Simulation summary

rev-vdW-DF2 predicts that NbAlSr2O6 in P4/mmm (+1.5% uniaxial strain along [100]) has a computed band gap of 0.50 eV.